## Lu5Si3C (P63/mcm), (0001) surface
DFT-r2SCAN results
work function: 2.68 eV

## orthorhombic Mg7Tl5(312) slab (Cmmm)
DFT-r2SCAN results
work function: 3.78 eV

## orthorhombic SrO3 (Aea2)
DFT-HSE06 results
atomic volume: 14.4 A^3/atom

## BeZnGe2Sb4 (I-42m)
DFT-HSE06 results
atomic volume: 26.8 A^3/atom

## orthorhombic Hf3Pd4As4 (Immm)
DFT-r2SCAN results
total magnetic moment per atom: 0.00 μ_B/atom

## tetragonal Mn3Al(112) slab (I4/mmm)
DFT-r2SCAN results
remark: on (112), next to Mn
kinetic barrier to dissociation of surface-bound N2 with the r2SCAN meta-GGA: 1.09 eV
N2 dissociation barrier starting from the gas-phase molecule at the r2SCAN level: 0.66 eV
r2SCAN TS energy for N2 dissociation relative to the gas-phase molecule and clean surface: 0.66 eV

## perovskite lanthanum tungsten nitride
HSE06+D3 results
ΔEf: -1.13 eV atom⁻¹

## tetragonal Ta5Ni4P4 (I4/m)
DFT-r2SCAN results
ρ: 12.25 g/cm^3
formation energy with respect to competing phases: -49 meV per atom
atomisation energy per atom: 6.38 eV atom⁻¹
density of states at the Fermi level: 0.35 per eV per atom

## PuIn7 (Fm-3m)
DFT-r2SCAN results
remark: the magnetic order is undecided
maximum local magnetic moment: 5.32 μ_B
saturation magnetic polarisation Js: 0.33 T
magnitude of the spin polarization at the Fermi level: 6 %

## rhombohedral Y2Tc3Al (R-3m)
DFT-r2SCAN results
atomic volume: 18.4 A^3/atom

## Hf3BN2 (Cmcm)
DFT-PBEsol results
bulk modulus B0: 252 GPa

## AgCl2 (C2/m)
r2SCAN+rVV10 results
ΔEf: -0.57 eV atom⁻¹

## 1T-TiSeS (P3m1)
r2SCAN+rVV10 results
energy of exfoliation: 21.2 meV Å⁻²

## tetragonal Ag2ZnSiO4 (I-4)
DFT-HSE06 results
remark: or more
minimum vertical separation between the two lowest conduction bands near the CBM (HSE06): 3 eV

## orthorhombic ThWGe2(210) slab (Pnma)
r2SCAN+rVV10 results
work function: 4.03 eV

## tetragonal Hf2SiAs3 (P-4m2)
DFT-r2SCAN results
modulus of rigidity: 62 GPa
E: 160 GPa

## orthorhombic La2ZrN3 (Immm)
DFT-r2SCAN results
total magnetic moment per atom: 0.00 μ_B/atom

## ilmenite-type MgMnO3, element: O, face: (0 1 2)
DFT-r2SCAN results
formation energy of a surface O vacancy: 2.87 eV

## orthorhombic Th3Co2Si3 (Cmcm)
DFT-r2SCAN results
bulk modulus B0: 115 GPa

## Ti2Ta2C3 (C2/m)
DFT-r2SCAN results
modulus of rigidity: 149 GPa
E: 368 GPa

## InAlN2 (Pna21), (100) surface
G0W0@r2SCAN, with the vacuum from r2SCAN results
G0W0 electron affinity: 3.75 eV
IP (G0W0, most stable surface): 6.82 eV

## triclinic CaAs2P (P-1)
DFT-r2SCAN results
ρ: 4.09 g/cm^3
formation energy with respect to competing phases: 5 meV per atom
atomisation energy per atom: 3.50 eV atom⁻¹

## orthorhombic NiTi2O5 (Cmcm)
r2SCAN+U results
bulk modulus B0: 185 GPa

## tetragonal SrNi2Si2N (I4/mmm)
DFT-r2SCAN results
modulus of rigidity: 62 GPa
E: 161 GPa

## β-gallium(III) selenide (Cc), H_i defect
rev-vdW-DF2 results
total magnetic moment of the cell with one extra H atom relative to the pristine cell: 0.00 μ_B

## monoclinic K2CaWO2(PO4)2 (C2)
DFT-HSE06 results
calculated band gap: 4.79 eV

## Hf2AlC MAX phase (P6_3/mmc)
DFT-r2SCAN results
ρ: 9.93 g/cm^3
atomisation energy per atom: 6.75 eV atom⁻¹
density of states at the Fermi level: 0.267 per eV per atom
experiment: density 9.94 g/cm³ (theoretical density from lattice parameters)

## trigonal Li2TeCl6 (P-31m)
r2SCAN+rVV10 results
modulus of rigidity: 18 GPa
E: 45 GPa

## cubic Ni5Se8(111) slab (F-43m), no spin
r2SCAN+rVV10 results
surface formation energy: 0.68 J/m^2

## BiRuSb14Te24 (Cm)
r2SCAN+rVV10 results
bulk modulus B0: 32 GPa

## tetragonal ordered Ba0.8Sr0.2SnO3 (P4/mmm)
DFT-r2SCAN results
total magnetic moment per atom: 0.00 μ_B/atom

## Ru16GaSi15 (Fm-3m)
DFT-r2SCAN results
total magnetic moment per atom: 0.00 μ_B/atom